Crystal, Space group, Theory, Result
CeGaO3, Pnma, HSE06, computed smallest direct gap 3.38 eV
Ta₂NbN₃, #174, r2SCAN, formation enthalpy -1.35 eV/atom
BeGaB₃O₇, #52, r2SCAN, EST(h⁺) 0.47 eV; self-trapped hole level depth 1.76 eV
Sc₆CoSb₂, #189, r2SCAN, crystallographic density Dx 4.82 g cm⁻³; decomposition energy ΔEd (compound minus competing phases) 11 meV/atom; cohesive energy per atom 4.43 eV/atom; electronic DOS g(EF) 0.60 per eV per atom
SrYS₂, #129, r²SCAN+rVV10, net spin moment 0.00 μB/atom
CuMgBe₂AlO₅, #160, r2SCAN, optical dielectric constant calculated with r2SCAN 4.11
SrTi₂N₃(112) surface, #71, PBEsol, surface energy σ 1.78 J m⁻²
Ta₇B₂C₆, #164, revTPSS, V/N 10.6 Å³ per atom
Zn₂₃N₁₆(11̄0) surface, #1, r2SCAN, surface energy σ 1.00 J m⁻²
Na₁₀H(CH₃)(CN₂)₄, #2, "G0W0 from r²SCAN, before the exciton", "computed QP gap Eg (G₀W₀, no e–h interaction) 6.46 eV"
CsGa(SeO₄)₂, #148, r²SCAN+rVV10, formation enthalpy -1.29 eV/atom
InGaTa4Te4, C2/m, r2SCAN, V/N 26.5 Å³ per atom